[WC] GaAl2C [P63/mmc], Si substituting for Ga, 25% Si: density of states within about 0.4 eV of the Fermi level = 0.234 states/eV per atom
[optPBE-vdW] VPt3 [Pm-3m], Sn substituting for Pt, 1 in 24: density of states within about 0.4 eV of the Fermi level = 1.004 states/eV per atom, spin polarisation near the Fermi level = 72.83 %, net spin moment of the cell = 12.85 μB, largest spin moment on one atom = 1.645 μB
[r²SCAN+SOC] Bi2Pd3S2 [I213, #199], W-for-Bi substitution, substitution level 1/8: density of states within about 0.4 eV of the Fermi level = 0.446 states/eV per atom
[r2SCAN meta-GGA] Sn2Zn4Co4SiGe [Imm2, #44]: density of states within about 0.4 eV of the Fermi level = 0.555 states/eV per atom, energy of mixing from Co2Zn2SnSi and Co2Zn2SnGe in the Amm2 structure = -0.238 meV/atom
[DFT-LDA] Sn3AuNi [P21/c, #14]: density of states within about 0.4 eV of the Fermi level = 0.450 states/eV per atom
[HSEsol] Ti2Hf2SSe7 [P3m1, #156], Sc-for-Ti substitution (site 2 of 2), x_Sc = 25% (remark: doubtful: the average over energy may be far from the value at the Fermi level itself, and can even change the other way): density of states within about 0.4 eV of the Fermi level = 0.111 states/eV per atom
[DFT (PBEsol)] In2Ni9Sb [P4/mmm, #123], neutral Ni vacancy (site 4 of 4), 48-atom supercell: density of states within about 0.4 eV of the Fermi level = 1.077 states/eV per atom, spin polarisation near the Fermi level = -7.85 %, net spin moment of the cell = 2.092 μB, largest spin moment on one atom = 0.137 μB
[DFT (PBEsol)] CuPSe [Pnma, #62]: density of states within about 0.4 eV of the Fermi level = 0.209 states/eV per atom, shear modulus (Hill average) = 27.92 GPa, Young's modulus (Hill average) = 75.16 GPa, Poisson's ratio (Hill average) = 0.346, longitudinal speed of sound in a polycrystal = 4.835 km/s, transverse speed of sound in a polycrystal = 2.346 km/s
[r²SCAN+D3(BJ)] Hf5S2Se6Te2 [P3m1], neutral Se vacancy (site 1 of 6), 45-atom cell: density of states within about 0.4 eV of the Fermi level = 0.288 states/eV per atom
[MS1] HfTi6CN6 [R3m, #160]: density of states within about 0.4 eV of the Fermi level = 0.371 states/eV per atom
[OFR2] NbScB3 [Cmcm, #63], neutral interstitial B, 50-atom supercell: density of states within about 0.4 eV of the Fermi level = 0.280 states/eV per atom
[r2SCAN meta-GGA] NpSi3 [P4/mmm, #123]: density of states within about 0.4 eV of the Fermi level = 0.689 states/eV per atom, largest spin moment on one atom = 2.921 μB
[r2SCAN meta-GGA] HfNbTi2O8 [Pmm2], N substituting for O (site 8 of 8), 1 in 16: density of states within about 0.4 eV of the Fermi level = 0.209 states/eV per atom
[r2SCAN meta-GGA] ZnSr2Ba [C2/m, #12], neutral Zn vacancy, 32-atom supercell: density of states within about 0.4 eV of the Fermi level = 1.017 states/eV per atom
[OFR2] SrSnZnSb2 [Cmc21]: density of states within about 0.4 eV of the Fermi level = 0.144 states/eV per atom
[r²SCAN+SOC] Pd3B [Pnma], Pt substituting for Pd (13-fold site), 1 in 24: density of states within about 0.4 eV of the Fermi level = 0.360 states/eV per atom
[r²SCAN+SOC] Ir3LuB2 [P6/mmm, #191], Sr-for-Lu substitution, substitution level 1/6: density of states within about 0.4 eV of the Fermi level = 0.319 states/eV per atom
[r2SCAN meta-GGA] In2FeTi6 [P-62m, #189], neutral interstitial Ti, 27-atom supercell: density of states within about 0.4 eV of the Fermi level = 1.049 states/eV per atom
[DFT (PBEsol)] Sc4Y [I4/mmm, #139], neutral Sc vacancy (next to 12 Sc), 25-atom supercell: density of states within about 0.4 eV of the Fermi level = 1.780 states/eV per atom
[DFT (PBEsol)] In4CdRh6Mn [Cmmm, #65]: density of states within about 0.4 eV of the Fermi level = 0.369 states/eV per atom, spin polarisation near the Fermi level = 19.62 %, largest spin moment on one atom = 3.785 μB, energy of mixing from MnRh6In5 and MnRh6Cd5 in the Cmmm structure = -21.99 meV/atom
[r2SCAN meta-GGA] cubic perovskite FeBaO3: density of states within about 0.4 eV of the Fermi level = 0.160 states/eV per atom, spin polarisation near the Fermi level = 36.33 %, largest spin moment on one atom = 3.405 μB
[DFT (PBEsol)] AlPd [P213, #198], Mg-for-Pd substitution, x_Mg = 25%: density of states within about 0.4 eV of the Fermi level = 0.264 states/eV per atom
[DFT (PBEsol)] Mn2NbHf [Fm-3m, #225]: density of states within about 0.4 eV of the Fermi level = 0.856 states/eV per atom, spin polarisation near the Fermi level = -22.25 %, largest spin moment on one atom = 0.394 μB
[DFT (PBEsol)] SnPtNb14 [Cmmm, #65]: density of states within about 0.4 eV of the Fermi level = 1.002 states/eV per atom, shear modulus (Hill average) = 52.49 GPa, Young's modulus (Hill average) = 144.1 GPa, Poisson's ratio (Hill average) = 0.372